Calculated properties

the gas-phase reaction Ru(C6H6)(chd) + Si(O)(OSiH3)3 → Ru(cyclo[CH2CHCHCHCHCH])(C6H6) + Si(OH)(OSiH3)3 (second reactant: a molecular model of a non-bridging oxygen, which is an Si-O radical; surface modeled: silica; chd: 1,3-cyclohexadiene) was studied in ωB97X-D3(BJ), where its distance between the C and H atoms of the reacting bond in the first reactant equals 1.10 Å, its C–H Mayer bond order in the first reactant (reacting bond) equals 0.94, its Hirshfeld charge of Ru in the first reactant equals 0.32 e and its Hirshfeld charge q(C) at the first reactant's reaction site equals -0.08 e. chd adsorbed on Ru(0001) precovered with 1.9 C6H6 per nm² (1.59 nm² cell, chd: 1,3-cyclohexadiene) was studied in RPBE//rev-vdW-DF2 (remark: the same calculation in rev-vdW-DF2 missed its lab check on clean surfaces), where its adsorption energy E_ads (negative = bound) equals 0.51 eV. Within PBEsol, interfacial Cl in the Ir(111)/Ta-TaN(0001) coincidence interface (Ta-terminated TaN, WC structure type) (Γ = 1/1.02 atoms/nm², 16:13 interface supercell, twisted by 13.9°, TaN lattice strained 2.7% and 2.7%) (remark: the same calculation in r2SCAN missed its lab check; an idealized interface, with no sites tried inside the TaN; the conductor would break within itself first) is found to have a change in Griffith work of interfacial separation per solute atom (Rice-Wang, negative if embrittling), solute on the TaN fracture surface of -6.77 eV. O at an interstitial site in amorphous In-Ga-Zn oxide (In:Ga:Zn = 3:2:1 at. ratio) (site hosting a peroxide anion at net defect charge 0, cation–O distances 1.86 Å (Ga) and 2.18 Å (In) for one atom, 2.16 Å (Ga) and 2.17 Å (In) for the other, electron chemical potential at the CBM, ½O2 reference state) was studied in r2SCAN (remark: a learned potential made the glass; not checked against measurements, and a related check on crystals missed; one site in one model), where its energy required to form the defect in charge state 0 equals 0.48 eV and its energy required to form the defect in charge state -2 equals -0.41 eV. Within ωB97M-V without VV10//ωB97X-D3(BJ), gaseous SnCl3(acac) (name: (acetylacetonato)trichlorotin) is found to have a magnitude of the dipole moment of 7.06 D. Within r²SCAN+rVV10//rev-vdW-DF2, SiI3CH3 adsorbed on Si-terminated HfSi(210) (axes b < c < a) (remark: the same calculation in rev-vdW-DF2 missed its lab check; an adsorbate has partly split; some starts fell apart, so it may be short-lived) is found to have an adsorption energy E_ads (negative = bound) of -2.37 eV and a formation energy relative to CH4(g), SiH4(g), HI(g) and H2(g) of -4.41 eV. BaPd2As2 in I4/mmm, No. 139 (crystal structure from r2SCAN) was studied in LAK, where its G/A (ballistic) across (001) equals 0.201 ×10¹⁵ S/m², its G/A (ballistic) across (100) equals 0.442 ×10¹⁵ S/m², its G/A (ballistic) across (110) equals 0.477 ×10¹⁵ S/m², its G/A (ballistic) across (101) equals 0.440 ×10¹⁵ S/m² and its G/A (ballistic) across (111) equals 0.475 ×10¹⁵ S/m². diffusion of the interstitial O in bulk Al3Sc was studied in RPBE (remark: the same calculation in r2SCAN missed its lab check), where its migration energy equals 0.52 eV. the hydrolytic cleavage of Si–H by liquid water in the Si(GeH3)2(OH)–H cluster representing SiGe (pure water, 3 explicit water molecules added, via the associative pathway) was studied in LC-ωPBE-D3(BJ)/SMD//B3LYP-D4 (remark: this method missed its lab check; the change with temperature is unreliable), where its log10 k (Eyring, per bond, k in s⁻¹, 80 °C, pure water) equals -3.7 and its log10 k (Eyring, per bond, k in s⁻¹, 160 °C, pure water) equals -2.2. Within r²SCAN + T-matrix and Boltzmann transport, Cl in an interstitial position in β-SiC (defects of charge +1, ignoring scattering from mobile carriers) (remark: this method missed its lab check on dopants that give free carriers; the defect's scattering is probably a little low; may not be converged in the phonon mesh) is found to have a phonon thermal conductivity at 300 K and a defect density of 1 × 10¹⁷ cm⁻³ of 503 W/(m·K), a lattice component of the thermal conductivity at 300 K with 1 × 10¹⁸ defects per cm³ of 489 W/(m·K), a lattice thermal conductivity (LTC) with 1 × 10^19 defects/cm^3 at T = 300 K of 407 W/(m·K), a lattice heat conductivity for 1 × 10²⁰ defects per cubic centimetre at 300 K of 241 W/(m·K) and a phonon thermal conductivity at 300 K and a defect density of 1 × 10²¹ cm⁻³ of 111 W/(m·K). Within r²SCAN+rVV10//rev-vdW-DF2, the reaction Co(Me-amd)2* → Co(Me-amd)* + Me-amd* on Al/Co-terminated CoAl(110) (Me-amd: N,N'-dimethylacetamidinate) (remark: this method puts whole depositions too far uphill; the energy of spin polarization is rev-vdW-DF2's; may be bound too weakly, as this method favours another spin; the slab's lower magnetic state isn't used) is found to have a ΔE_rxn (species adsorbed separately) of 0.03 eV. Within PBE0-D3(BJ), gaseous Sn(acac)2 (acac: acetylacetonato) is found to have a r_min(Sn–O), centre to ligand of 2.145 Å, a max. Sn-O bond length (central atom to ligand) of 2.272 Å, an IAO net atomic charge on the central tin atom of 0.99 e and a net atomic charge of the central tin atom by Bader partitioning of 1.46 e. the reaction H2SO4 + Ge(OH)3(OGe(OH)3) → S(O)2(OH)(OGe(OH)3) + Ge(OH)4 in water (1 M in pure H2O, no dissociation, no explicit solvent waters) was studied in DLPNO-CCSD(T)/CBS//B3LYP-D4 plus ωB97M-V/SMD solvation (remark: checked against only a few measurements), where its reaction free energy at 25 °C equals -1.0 kJ mol⁻¹. gaseous BeMe2⁺ (doublet, cation of: dimethylberyllium) was studied in ωB97X-D3(BJ), where its length of the shortest bond between central Be and ligand C equals 1.680 Å, its largest Be–C separation between centre and ligand equals 1.907 Å and its θ(C–Be–C) equals 180 degrees. an O vacancy in amorphous In-Ga oxide (In:Ga = 1:2) (Fermi level at the conduction band minimum, against ½O2) was studied in HSE06 (remark: a learned potential made the glass; not checked against measurements), where its formation energy standard deviation among defect sites, charge +2 equals 0.81 eV. a 4-layer stack of H-MoTe2 in AbA BcB CaC AbA stacking (stacking order: bottom → top, anions: uppercase, doping: symmetric dual gate, carrier temperature: 300 K, geometry: fixed, step: top vacuum − bottom vacuum, each extrapolated to midway between the outermost atoms) was studied in LDA (remark: the same calculation in r2SCAN+rVV10 missed its lab check), where its potential jump when doped with 3×10¹³ e⁻/cm² equals -77.5 mV. Within r²SCAN+rVV10, one NH3 molecule in amorphous silicon oxyfluoride (SiOF) whose F atomic fraction is 7% (represented by Si36F8O68) (site of lowest insertion energy in one supercell, nearest atom of the unperturbed glass 1.19 Å from its center, tightest contact N–Si 1.97 Å, thermal motion neglected) (remark: the glass is a bond-switching model) is found to have a 7th highest harmonic normal-mode frequency of the gas species with the glass network fixed of 820 cm-1, a 8th highest harmonic normal-mode frequency of the gas species with the glass network fixed of 780 cm-1, a 9th highest harmonic normal-mode frequency of the gas species with the glass network fixed of 440 cm-1, a 10th highest harmonic normal-mode frequency of the gas species with the glass network fixed of 240 cm-1, a 11th highest harmonic normal-mode frequency of the gas species with the glass network fixed of 200 cm-1 and a 12th highest harmonic normal-mode frequency of the gas species with the glass network fixed of 200 cm-1. Within r²SCAN+rVV10, the reaction Si-N + HBr → Si-Br + H-N of one molecule with one Si-N bond in hydrogenated amorphous SiCN with 39 atomic percent hydrogen (simulated as Si36N22C28H54) (single reaction site chosen for low E_product, 1.79 Å bond, first shell of attacked Si: 4 N, of leaving N: 3 Si, θ at N = 112° and 127° relative to the bond) (remark: this method missed its lab check on reaction energies; the glass is a bond-switching model) is found to have a ΔE_rxn (vs. free molecule + empty glass, negative = favourable) of -1.67 eV. Within HSE06 ΔSCF on r²SCAN geometries, interstitial Pt in α-quartz SiO2 in P3221 (charge 0, atom: O with 2 Si at 1.64 to 1.80 Å and 1 Pt at 2.01 Å, 2.0 Å from the defect) (remark: such values missed their lab check) is found to have an O 1s XPS chemical shift relative to the defect-free host of 0.02 eV. An H atom (neighbours Zn at 1.70 Å (which has 3 O), Zn at 1.71 Å (3 O); nearest O at 2.73 and 2.79 Å) at an O vacancy holding one H (charge 0; as H on metal; the missing O was bonded to 4 Zn; nearest metals Zn at 2.0 Å, Zn at 2.0 Å, Zn at 2.0 Å, Zn at 2.2 Å and Zn at 3.2 Å) in amorphous In-Ga-Zn-O (In:Ga:Zn = 1:3:6) was studied in LAK on r²SCAN geometries (remark: not checked against measurements; a learned potential made the glass; it may ionize in a larger cell; this form is never the stable one in HSE06), where its isotropic ¹H HFCC equals 107 MHz, its principal hyperfine parameter Aii of ¹H (smallest in magnitude) equals 103 MHz, its ¹H HFCC (intermediate-magnitude principal component) equals 105 MHz and its largest-magnitude principal value of the ¹H hyperfine tensor equals 112 MHz. Within r2SCAN, an O atom (bonded to 1 In, 1 Ga and 1 Zn; 2.31 Å from the defect) at interstitial H (charge +1; as a hydroxyl; nearest metals Zn at 2.4 Å, Ga at 2.5 Å, Ga at 2.6 Å, In at 2.8 Å and In at 3.0 Å) in low-density non-crystalline InGaZnO4 (mass density 4.75 g/cm³) (remark: not checked against measurements; a learned potential made the glass; includes a lasting rearrangement of the glass; without the cell's charged background, about 0.2 eV higher per unit of positive charge; with the core hole its sign may differ) is found to have an O 1s binding energy shift without final-state effects, relative to the O average in the defect-free film of -0.13 eV and an initial-state O 1s core-level binding energy shift relative to the same atom in the defect-free structure of 0.19 eV. An O atom (bonded to 1 In and 2 Ga; 3.76 Å from the defect) at interstitial H (charge -1; as H on metal; nearest metals Zn at 1.8 Å, In at 1.9 Å, Zn at 3.0 Å, Zn at 3.1 Å and In at 3.2 Å) in amorphous In-Ga-Zn-O (In:Ga:Zn = 4:2:3) was studied in r2SCAN (remark: not checked against measurements; a learned potential made the glass; usually not the lowest form at this charge; without the cell's charged background, about 0.2 eV higher per unit of positive charge; with the core hole its sign may differ), where its O 1s binding energy shift without final-state effects, relative to the O average in the defect-free film equals -0.14 eV and its initial-state O 1s core-level binding energy shift relative to the same atom in the defect-free structure equals 0.02 eV. N-site H in ordered Ga0.125Al0.875N in Cm, No. 8 (ordered alloy, site 4b, coordination 3 Al + 1 Ga, mean host bond length 1.90 Å) was studied in r2SCAN, where its Bader charge of the H atom in charge state +2 equals -0.78 e, its Bader charge of the H atom in charge state 0 equals -0.93 e and its Bader charge of the H atom in charge state -1 equals -1.17 e. the aqueous-phase conversion of [Ta(O2)(OH)4(H2O)]⁻ to [Ta(O2)(OH)5]²⁻ with release of H⁺ (ligand, in any protonation state: peroxide) was studied in ωB97M-V/SMD//B3LYP-D4 with 12 explicit outer waters plus a DLPNO-CCSD(T) correction found without them (remark: the same calculation in ωB97M-V/SMD missed its lab check; the method's mean absolute error on like measurements is 1.9 log units), where its acid ionization constant (pK_a) at 25 °C equals 6.6.